First-principles data

At the DFT (PBEsol) level, YLa2Mg(1 0 0) in I-4m2, #119 (7.4 Å slab) shows a surface formation energy of 0.9 J/m2.
At the DFT (PBEsol) level, InCuAu3(0 0 1) in Pmmn, #59 (15.6 Å slab) shows a surface formation energy of 0.9 J/m2.
At the DFT (PBEsol) level, SnCu2P2(11-20) in P-3m1, #164 (7.6 Å slab) shows a surface formation energy of 0.8 J/m2.
According to DFT-LDA, PbCs2F2Cl2(1 0 0) in I4/mmm, #139 (9.7 Å slab) (remark: doubtful: it includes the strain energy of another functional's geometry) has a surface formation energy of 0.3 J/m2.
According to WC, NiRhLaSi2(1 0 0) in P4/nmm, #129 (6.1 Å slab) (remark: doubtful: it includes the strain energy of another functional's geometry) has a surface formation energy of 1.9 J/m2.
According to r2SCAN+SOC, Rh3V2(0 0 1) in Immm, #71 (13.7 Å slab) has a surface formation energy of 2.3 J/m2.
At the PET-MAD-S 1.6 (machine-learned potential) level, MoNb2ZrN4(11-20) in P3m1, #156 (4.5 Å slab) shows a surface formation energy of 2.3 J/m2.
At the HSE06 hybrid DFT level, SnCuCa(10-10) in P-62m, #189 (12.7 Å slab) (remark: doubtful: it includes the strain energy of another functional's geometry) shows a surface formation energy of 0.9 J/m2.
At the r2SCAN+rVV10 level, ordered PbSe0.5Te0.5(0 1 0) in C2/m, #12 (17.8 Å slab) (remark: doubtful: it includes the strain energy of another functional's geometry) shows a surface formation energy of 0.4 J/m2.
According to r2SCAN+rVV10, Zn4Cu2Mg(0001) in R-3m, #166 (12.4 Å slab) has a surface formation energy of 1.4 J/m2.
According to MACE-MPA-0 (machine-learned potential), the (001) surface of SrAgBi in Pnma (12.7 Å film) has a surface formation energy of 0.7 J/m2.
According to r2SCAN meta-GGA, the (101) surface of Nb2Co2In in P4/mbm (7.0 Å film) has a surface formation energy of 2.2 J/m2.
At the r2SCAN+SOC level, ordered W0.625Mo0.375(10-10) in R32, #155 (6.1 Å slab) (remark: doubtful: it includes the strain energy of another functional's geometry) shows a surface formation energy of 3.6 J/m2.
At the MACE-MPA-0 (machine-learned potential) level, AlMn3V2(1 0 1) in P4/mmm, #123 (8.2 Å slab) shows a surface formation energy of 2.7 J/m2.
At the DFT (PBEsol) level, SnAu2Mg(1 1 0) in Fm-3m, #225 (9.5 Å slab) shows a surface formation energy of 0.6 J/m2.
According to r2SCAN meta-GGA, InZnCsP2(0 1 0) in C2/m, #12 (4.2 Å slab) has a surface formation energy of 0.4 J/m2.
At the SevenNet-0 (machine-learned potential) level, μ-Ni7Nb6(10-11) (4.1 Å slab) shows a surface formation energy of 2.2 J/m2.
At the DFT (PBEsol) level, Cu2Pd3(1 0 1) in P4/mmm, #123 (10.8 Å slab) shows a surface formation energy of 1.9 J/m2.
According to r2SCAN meta-GGA, ordered Cd0.5Zn0.5S0.5Se0.5(1 0 0) in Pmn2_1, #31 (6.1 Å slab) has a surface formation energy of 0.4 J/m2.
At the HSE06 hybrid DFT level, AlGa2Sb3(10-10) in P6_3mc, #186 (11.2 Å slab) shows a surface formation energy of 0.5 J/m2.
According to DFT (PBEsol), SnAuPt4(0 0 1) in P2_1/m, #11 (20.8 Å slab) has a surface formation energy of 1.2 J/m2.
According to HISS, the (11-20) surface of RbKCd2As2 in P-3m1 (9.0 Å film) (remark: doubtful: it includes the strain energy of another functional's geometry) has a surface formation energy of 0.5 J/m2.
At the CHGNet 0.3.0 (machine-learned potential) level, the (111) surface of Co3Ni in Pm-3m (10.0 Å film) shows a surface formation energy of 1.4 J/m2.
At the r2SCAN+D4+SOC level, ordered InGa0.5Al0.5Se3(0 0 1) in C2/c, #15 (10.5 Å slab) (remark: doubtful: it includes the strain energy of another functional's geometry) shows a surface formation energy of 0.4 J/m2.
According to vdW-DF-cx, Pt4La3Ge2(0 1 0) in C2/m, #12 (6.5 Å slab) (remark: doubtful: it includes the strain energy of another functional's geometry) has a surface formation energy of 1.5 J/m2.
According to HSE06 hybrid DFT, AlScYMg(1 1 0) in F-43m, #216 (10.0 Å slab) (remark: doubtful: it includes the strain energy of another functional's geometry) has a surface formation energy of 1.2 J/m2.
At the r2SCAN+rVV10 level, NiCs2Po2(0 1 0) in Immm, #71 (4.2 Å slab) (remark: doubtful: it includes the strain energy of another functional's geometry) shows a surface formation energy of 0.5 J/m2.
According to MEAM (force field), Cu3Co4(11-20) in R-3m, #166 (6.2 Å slab) has a surface formation energy of 1.8 J/m2.
At the PET-OMAD-S (machine-learned potential) level, AlIn2As2Sb(0 1 0) in Cm, #8 (4.3 Å slab) shows a surface formation energy of 0.5 J/m2.
According to r2SCAN meta-GGA, Cu2SiSSe2(1 0 0) in Cmc2_1, #36 (11.4 Å slab) has a surface formation energy of 0.2 J/m2.
At the DFT-LDA level, CdO(1 1 1) in Pm-3n, #223 (7.2 Å slab) (remark: doubtful: it includes the strain energy of another functional's geometry) shows a surface formation energy of 0.7 J/m2. Experimentally, CdO (Fm-3m) has a mean surface energy of 0.5 J/m² (rough surface enthalpy from heat of dissolution of powder, heat of solution calorimetry).
According to optB88-vdW, In2Pd4Ca(1 0 0) in P4_2/mnm, #136 (11.7 Å slab) (remark: doubtful: it includes the strain energy of another functional's geometry) has a surface formation energy of 1.1 J/m2.